Calculations on NaBa4Ta3O12 (space group Im-3m, No. 229) with PBEsol yield a bulk modulus of 137 GPa. Calculations on Co3Si2Ge (space group P-3m1, No. 164) with r2SCAN yield a bulk modulus of 208 GPa. With PET-OMat-S (machine-learned potential), we obtain for MnRu3Ir2 (space group P2/m) a bulk modulus of 230 GPa. Calculations on TiV5W6 (space group Immm, No. 71) with PBEsol yield a bulk modulus of 251 GPa.